Computed values

crystal	symmetry	system	method	remark	result
monoclinic ZrO2	P21/c	La on Zr's site next to N on O's site, charge -1, spin 1/2, on the O site with 4 Zr at a mean 2.21 Å, about C1 symmetry, nucleus: Zr with 6 O at 2.05 to 2.36 Å and 1 N at 2.19 Å, 2.19 Å from the atom with the most spin	r2SCAN on HSE06 geometries	this charge is never the stable one	CQ(⁹¹Zr) -30.1 MHz; net spin within the atom's Voronoi cell -0.005 electrons
fluorinated ZnO(101̄0) surface of wurtzite, 11.9 F per nm²	-	surface Zn atom (bonded to 3 O and 2 F; 1.4 Å below the adsorbate-free surface's top heavy atom) beside intact adsorbed iPrOH, adsorbed at a surface density of 0.75 × 10¹⁴ per cm²	r2SCAN ΔSCF on r2SCAN+rVV10 geometries	its lab check passed, but had no case like this; the surface is metastable, as it has a lower form; a bond of the surface opens	Zn 2p3/2 binding energy shift relative to the substrate peak 0.17 eV; initial-state Zn 2p3/2 chemical shift referenced to the substrate signal -0.52 eV; final-state contribution to the Zn 2p3/2 core-level shift relative to the substrate peak 0.69 eV
zinc blende Si₀.₅Ge₀.₅	F4̄3m, No. 216	defect pair of a Sb-for-Si substitution and a B-for-Si substitution, an ordered alloy, charge 0, Cs symmetry, local vibrational mode: the 2nd highest of 3	HSE06 at r2SCAN's lattice	-	vibrational wavenumber in the harmonic approximation using a cell with 64 sites and a single k point 577 cm^-1
β-Ga2O3	C2/m	N on O's site next to interstitial Li, charge +1, spin 1/2, on the O site with 3 Ga at a mean 1.87 Å, about C1 symmetry, nucleus: Li with 4 O at 1.74 to 2.22 Å and 2 Ga at 2.30 to 2.36 Å, part of the defect, 4.63 Å from the atom with the most spin	PBEsol on HSE06 geometries	-	isotropic HFCC of ⁷Li 0.33 MHz; lithium-7 axial hyperfine parameter (A∥ − a_iso)/2 0.33 MHz; quadrupole coupling constant χ(⁷Li) -0.40 MHz; net spin within the atom's Voronoi cell 0.001 electrons
unimolecular gas-phase decomposition of Sb(NCO)₃ to Sb(NCO)₂ + NCO	-	-	CCSD(T)//ωB97X-D3(BJ)	not checked against measurements	BDE at 0 K 3.46 eV
Ta2N	P-31m	Ge migration by the vacancy mechanism, on Ta's site, paired with a vacancy of Ta	r²SCAN	-	q_Bader(Ge) at the transition state -0.16 e; μ(Ge) at the transition state 0 μB; saddle-point relaxation volume 0.3 Å^3; nearest germanium-nitrogen distance at the transition state 2.12 Å; nearest germanium-tantalum distance at the transition state 2.73 Å
beta-silicon nitride	P6₃/m, No. 176	defect pair of a vacant N site and a Ti-for-Si substitution, on N bonded to 3 Si at 1.73 Å on average, magnetization 0 μB per cell at charge -1 and 1 μB per cell at charge -2, not the lowest-energy form at charge -2	HSE	-	(−/2−) level relative to the valence band maximum 4.17 eV; (−/2−) level's depth below the conduction band minimum 1.60 eV
cubic boron arsenide	F4̄3m, No. 216	As antisite on the B site, overall spin moment 1 μB when the defect charge is +1, 0 μB when it is 0	r²SCAN	this method missed its lab check	(+/0) level relative to the valence band maximum 0.93 eV; (+/0) level's depth below the conduction band minimum 0.45 eV
low-density non-crystalline InGaZnO₄ (mass density 4.75 g/cm³)	-	O atom (neighbours Ga at 1.79 Å (which has 4 O), Ga at 1.85 Å (4 O), In at 2.08 Å (6 O)), defect-free, melt-quenched sample 7, broadened by 1 eV, energy scale aligned to the experimental peak of ZnO	r2SCAN with half a core hole	such values missed their lab check; a learned potential made the glass	X-ray absorption onset E_onset at the O K edge (0.25 Mb criterion) 533.03 eV; centroid energy of the O K-edge absorption spectrum between 528 and 548 eV 539.66 eV; O K-edge XAS peak position (1st of 2 peaks) 539.0 eV; energy of the 2nd of 2 peaks in the O K-edge XANES 543.3 eV
aqueous reaction Si(NH₂)₂F-NHSiH₃ + H₃PO₄ + H₃O⁺ (Si–N cleavage, silicon nitride cluster model)	-	associative mechanism, 3 additional explicit waters, preformed etchant complex at 1 mol/L	ωB97M-V/SMD//B3LYP-D4	this method missed its lab check; in ωB97M-V/SMD it lies below a neighboring minimum, so is no barrier from that side	Gibbs free energy change at 25 °C from the separated reactants to transition state 1 (Si-O bond-forming step) -8.7 kJ/mol
aqueous speciation reaction [Pb(SO₄)(H₂O)₃] + H₂O = [Pb(SO₄)(OH)(H₂O)₃]^- + H^+	-	ligand, in any protonation state: sulfate	ωB97M-V/SMD//B3LYP-D4 with 12 explicit outer waters	this method missed its lab check; the method's mean absolute error on like measurements is 1.6 log units	dissociation constant (pKa, 25 °C) 7.8; standard Gibbs energy of reaction (ΔrG°) at 25 °C 44.5 kJ/mol
a Ga vacancy near the interface of SiO2 on the polar faces of Al0.25Ga0.75N	-	3.9 Å into the Al0.25Ga0.75N from interface 2, the N face, (000-1), of Al0.25Ga0.75N against SiO2, at a site bonded to 4 N	HISS	one site in one model; the defect moves or rebonds away from this site; the same calculation in HSE06 missed its lab check	+2/0 trap level above the Al₀.₂₅Ga₀.₇₅N valence band edge 1.63 eV
zinc-blende InP	F-43m	Be on In's site next to Si on In's site, charge 0, Cs symmetry, local vibrational mode: the 5th highest of 12 found about its light atoms	r²SCAN	further local modes may be missing; the cell may be too small	²⁸Si→³⁰Si isotope shift of the harmonic frequency for the defect's Si atom -7.7 cm^-1
wurtzite gallium(III) nitride	P6₃mc, No. 186	defect pair of a Be-for-Ga substitution and an Al-for-Ga substitution, q = 0, S = 1/2, approximate Cs symmetry	HSE	-	net spin magnetization summed over all Al sites 0.00 electrons; net spin magnetization summed over all Be sites 0.01 electrons; net spin magnetization summed over all Ga sites -0.01 electrons; net spin magnetization summed over all N sites 1.00 electrons
amorphous Ga-Zn oxide (Ga:Zn = 5:1)	-	O atom (bonded to 2 Ga and 1 Zn; 2.61 Å from the defect) at two interstitial H from a split H2 (charge 0; as one H on metal and a hydroxyl; the metals nearest to either H are Ga at 1.6 Å, Ga at 2.4 Å, Ga at 2.5 Å, Zn at 2.8 Å and Ga at 3.0 Å)	r²SCAN	such values missed their lab check; a learned potential made the glass	nuclear quadrupole coupling constant C_Q of ¹⁷O 3.76 MHz; electric-field-gradient (EFG) asymmetry η 0.68
MoO₂I₂(ads) → MoOI₂(ads) + O(ads) on Mo(110) at a NH precoverage of 10.7 nm⁻²	-	periodic surface cell of 1.12 square nanometres	optB88-vdW//rev-vdW-DF2	the same calculation in rev-vdW-DF2 missed its lab check on clean surfaces' barriers; the layer rearranges into a higher form than its reference, and a lower one may exist; the saddle has no imaginary mode on a rigid slab	forward activation barrier from the adsorbed reactant 0.32 eV
tungsten carbide	P6̄m2, No. 187	WC prototype, [0001] tensile loading, all other stresses zero	r²SCAN	-	bond distance r_W–C (bond with the largest elongation, ε_tensile = 0%) 2.199 Å; bond distance r_W–C (bond with the largest elongation, ε_tensile = 1%) 2.206 Å; bond distance r_W–C (bond with the largest elongation, ε_tensile = 2.5%) 2.217 Å; bond distance r_W–C (bond with the largest elongation, ε_tensile = 5%) 2.236 Å; bond distance r_W–C (bond with the largest elongation, ε_tensile = 7.5%) 2.255 Å; bond distance r_W–C (bond with the largest elongation, ε_tensile = 10%) 2.275 Å
4H-silicon carbide	-	defect pair of a Si antisite on the C site and a Sc-for-Si substitution, 4H, charge +3, sites Si[4 C, 1.88–1.89 Å] and C[4 Si, 1.89 Å]	r²SCAN	-	average Bader charge of 4 C atoms 3.3 Å from the defect center -2.67 e; QTAIM charge of a single C atom 3.5 Å away from the defect centre -2.83 e; average Bader charge of 2 Si atoms 3.6 Å from the defect center 2.74 e; QTAIM charge of a single Si atom 3.7 Å away from the defect centre 2.72 e
H interstitial in an amorphous In-W mixed oxide (In:W = 14:1 by moles of metal)	-	averaged over samples, EF at the CBM, relative to ½H₂	HISS	a learned potential made the glass; not checked against measurements; single trapped electrons weren't searched, and may be lower in hybrids	formation energy of the most favorable site in the +1 charge state -1.21 eV; formation energy at the most stable site in charge state -1 (hydride only at charge -1) 0.48 eV
Li-B co-doped wurtzite ZnO with 4.17% Li and 4.17% B on the cation sites	-	zero external stress, single Zn₄₄Li₂B₂O₄₈ SQS cell, concerted ferroelectric switching via layered hexagonal geometry	GGA-PBEsol	the same calculation in r2SCAN+rVV10 missed its lab check; real films switch at far lower fields	intrinsic coercive field from the maximum slope of the switching path, forward 22.5 MV/cm; ideal coercive field from the steepest point of the switching energy profile, backward 21.3 MV/cm
zinc blende gallium(III) phosphide	F4̄3m, No. 216	defect pair of H in an interstitial position and a Cd-for-Ga substitution, most favourable atomic arrangement for each defect charge	HSE	not checked against measurements	formation energy relative to the unstrained crystal at -1.5% hydrostatic volume strain, defect charge 0 148 meV; formation energy relative to the unstrained crystal at +1.5% hydrostatic volume strain, defect charge 0 -145 meV; formation energy shift for q = 0 under +2% in-plane biaxial strain on (001), energetically preferred orientation -242 meV; change in defect formation energy at -1% strain under uniaxial stress along [110] for charge state 0, most favorable orientation 51 meV; change in defect formation energy at +1% strain under uniaxial stress along [110] for charge state 0, most favorable orientation -64 meV
the reaction Rh(chd)* → Rh(cyclo[CH2CHCHCHCHCH])* + H* on Rh(211)	-	chd: 1,3-cyclohexadiene	harmonic transition-state theory on RPBE//rev-vdW-DF2	an adsorbate's ring lies on the surface, and has nearly left its metal	base-10 logarithm of the per-site reverse rate constant in s⁻¹ at 300 °C and unit coverages 6.8
[Rh(C₂H₃O₂)(H₂O)₅]²⁺ complex in water	-	octahedral, singlet, ligand bound by 1 carboxyl O; ligand, in any protonation state: acetate	B3LYP-D4/C-PCM with 12 explicit outer waters	-	mean rhodium–carboxyl oxygen bond length 2.013 Å; average rhodium–water bond length 2.056 Å; number of solute–H···OH₂ hydrogen bonds to the outer waters 9; nHB accepted from outer-shell waters 3
the gas-phase protolysis Ta(CH3)(NH2)2Cl2 + NH3 → Ta(NH2)3Cl2 + CH4	-	-	ωB97X-D3(BJ)	-	r(Ta–C) of the reacting bond in the first reactant 2.15 Å; Ta–C Mayer bond order in the first reactant (reacting bond) 1.08; q_Hirshfeld(Ta) in the first reactant 0.70 e; internuclear distance of the reacting H–N bond in the second reactant 1.01 Å; Mayer bond index for the H-N bond that reacts in the second reactant 1.00
HfO₂:(Ba,Mo) in the polar Pca2₁ phase, on 6.25% and 6.25% of cation sites respectively	-	fully relaxed, one Hf₂₈Ba₂Mo₂O₆₄ SQS, lowest unconstrained polarization switching pathway found for 32 f.u.	r2SCAN+rVV10	the saddle is unconfirmed	cell volume per cation at the saddle point 34.52 Å^3; theoretical VBM–CBM gap (at the transition state) 2.21 eV
amorphous Zr₂Al₂O₇ network	-	one Ne atom, at one cell's bottleneck, in a ring of 3 Al, 2 Zr and 5 O atoms, centred 1.2 Å from the nearest atom of the undisturbed glass, closest contact Ne to O 2.11 Å, at the transition state	r2SCAN+rVV10	a learned potential made the glass; bonds of the glass change; counted from a lower form of the glass	neon partial charge from Bader analysis -0.05 e; displacement of the most displaced atom of the amorphous host 1.08 Å; distortion energy of the glass matrix 1.52 eV
Mo3Al	Pm-3n	Au migration by the vacancy mechanism, on Mo's site, paired with a vacancy of Mo	optB86b-vdW on r2SCAN geometries	not checked against measurements	solute–vacancy binding energy (positive = attractive) 1.40 eV
α-cristobalite SiO2(101) with 4.9 single silanols per nm²	-	reaction O-AlMeCl* + N2H4 → O-AlCl(NHNH2)* + CH4 (co-reactant's ligand exchange; following O-H* + AlMe2Cl → O-AlMeCl* + CH4; the grafted Al is bonded to one O and one OH of the surface), 1.63 nm² cell	r2SCAN+rVV10	not checked against measurements; includes a rearrangement of the surface	energy change on reactant adsorption (adsorbed minus separated) -1.32 eV
amorphous WO₃ network	-	reaction W-O + HCl → W-Cl + H-O of one molecule with one W-O bond, TS structure for a 1.81 Å scissile bond chosen as representative, where the attacked tungsten has 4 O ligands and the leaving oxygen binds 2 W at 124° to the bond	r2SCAN+rVV10	a learned potential made the glass; its cells are open ones, with large voids; the attacked bond doesn't fully break	imaginary wavenumber ν̃‡ with the spectator glass atoms fixed 737 cm^-1; d(W–O) between the attacked and leaving atoms 1.93 Å; W–Cl distance (attacked atom to the molecule's Cl) 2.65 Å; internuclear distance r from the transferred H to the Cl of the attacking molecule 1.50 Å; interatomic distance between the departing O and the migrating H 1.26 Å
m-hafnia	-	defect pair of a vacant O site and a Nb-for-Hf substitution, charge 0, spin 1/2, on the O site with 4 Hf at a mean 2.20 Å, about C1 symmetry, nucleus: Nb with 6 O at 2.04 to 2.24 Å, part of the defect and with the most spin	r2SCAN on HSE06 geometries	transition-metal guests' couplings missed their lab check; much of the isotropic part may be the PAW potential's error; the PAW potential put a test molecule's isotropic part far off; the orbital term is left out, and may be large; in a test radical the isotropic part was over 25% off the all-electron value	⁹³Nb Fermi contact hyperfine coupling a_iso -164 MHz
2H-molybdenum disulphide	P6₃/mmc, No. 194	defect pair of H in an interstitial position and a Se-for-S substitution, 2H polytype, experimental lattice, charge 0, C1 symmetry	RPBE	-	hydrogen–sulfur bond distance in the defect center 1.417 Å
P diffusion along the coincidence interface of Ru(0001) with Ti-terminated TiN(111)	-	16:13 supercell match, relative rotation 13.9°, with the strain (0.3% and 0.3%) applied to TiN	r²SCAN	this method missed its lab check; an idealized interface	Em of the substitutional P–Ru vacancy pair along [21̄1̄0] 2.23 eV; Em of the substitutional P–Ru vacancy pair along [011̄0] 2.23 eV; activation energy for migration of the P interstitial or interstitialcy along [21̄1̄0] 1.45 eV; activation energy for migration of the P interstitial or interstitialcy along [011̄0] 1.45 eV